Calculated properties

triclinic ordered NiBr1.5Cl0.5 (P1, no. 1) by r²SCAN+rVV10 => excess enthalpy over a mechanical mixture of P21/c NiCl2 and P21/c NiBr2 2.986 meV atom⁻¹